First-principles data

formula	theory	remark	ε_s
amorphous Si84Sr16 oxynitride with 57% N	r²SCAN	a learned potential made the glass	9.032